According to DFT (r2SCAN), VNi4Cu3 in I4/mmm has an electric field gradient Vzz at V of -0.92 ×10²¹ V/m², a ηQ(V) of 0.00, an abs(CQ) for V of 1.15 MHz, a highest NQR transition frequency for V of 0.247 MHz, an electric field gradient Vzz at Ni of -2.52 ×10²¹ V/m² and a ηQ(Ni) of 0.35.
At the r2SCAN+U level, CsTl₂Cu₂F₇ in I4/mmm shows an electric field gradient Vzz at Cu of 28.5 ×10²¹ V/m², a ηQ(Cu) of 0.00, an abs(CQ) for Cu of 152 MHz and a highest NQR transition frequency for Cu of 75.8 MHz.
According to r2SCAN+U+rVV10, KMoCl₆ in Cm has an electric field gradient Vzz at K of 0.35 ×10²¹ V/m², a ηQ(K) of 0.94, an abs(CQ) for K of 0.504 MHz, a highest NQR transition frequency for K of 0.286 MHz, an electric field gradient Vzz at Mo of 10.9 ×10²¹ V/m² and a ηQ(Mo) of 0.04.
According to DFT (r2SCAN), CmIr3P in I4mm has an electric field gradient Vzz at P of -3.90 ×10²¹ V/m² and a ηQ(P) of 0.00.
At the DFT (r2SCAN) level, Ca₂Rh₅AgSi₂ in P4/mbm shows an electric field gradient Vzz at Si of 1.78 ×10²¹ V/m² and a ηQ(Si) of 0.61.
According to r2SCAN+rVV10, Cs2MgZnSb2 in Ibam has an electric field gradient Vzz at Cs of -1.20 ×10²¹ V/m², a ηQ(Cs) of 0.87, an abs(CQ) for Cs of 0.100 MHz, a highest NQR transition frequency for Cs of 0.020 MHz, an electric field gradient Vzz at Mg of -0.37 ×10²¹ V/m² and a ηQ(Mg) of 0.78.
According to DFT (r2SCAN), Rh₄PdGa₃ in P4/mmm has an electric field gradient Vzz at Rh of -2.43 ×10²¹ V/m², a ηQ(Rh) of 0.04, an electric field gradient Vzz at Pd of -3.60 ×10²¹ V/m², a ηQ(Pd) of 0.00, an abs(CQ) for Pd of 57.5 MHz and a highest NQR transition frequency for Pd of 17.2 MHz.
At the DFT (r2SCAN) level, ordered Au₂In₀.₅Al₀.₅ in C2/m shows an electric field gradient Vzz at In of -7.66 ×10²¹ V/m², a ηQ(In) of 0.29, an abs(CQ) for In of 143 MHz, a highest NQR transition frequency for In of 23.7 MHz, an electric field gradient Vzz at Al of -2.08 ×10²¹ V/m² and a ηQ(Al) of 0.12.
According to r2SCAN+rVV10, La₂NiAs in Cmcm has an electric field gradient Vzz at Ni of 3.58 ×10²¹ V/m², a ηQ(Ni) of 0.88, an abs(CQ) for Ni of 14.0 MHz, a highest NQR transition frequency for Ni of 7.86 MHz, an electric field gradient Vzz at As of 1.97 ×10²¹ V/m² and a ηQ(As) of 0.25.
At the DFT (r2SCAN) level, Y₂Ti₂O₅S₂ (YTOS) in I4/mmm shows an electric field gradient Vzz at S of 0.65 ×10²¹ V/m², a ηQ(S) of 0.00, an abs(CQ) for S of 1.09 MHz and a highest NQR transition frequency for S of 0.546 MHz.
According to r2SCAN+rVV10, Cs3CaCd2Br9 in P-3m1 has an electric field gradient Vzz at Ca of -0.034 ×10²¹ V/m², a ηQ(Ca) of 0.00, an abs(CQ) for Ca of 0.033 MHz, a highest NQR transition frequency for Ca of 0.007 MHz, an electric field gradient Vzz at Cd of 0.056 ×10²¹ V/m² and a ηQ(Cd) of 0.00.
According to DFT (r2SCAN), ordered SrMg₀.₅Zn₂.₅ in Cmcm has an electric field gradient Vzz at Mg of 1.66 ×10²¹ V/m², a ηQ(Mg) of 0.53, an abs(CQ) for Mg of 7.99 MHz and a highest NQR transition frequency for Mg of 2.28 MHz.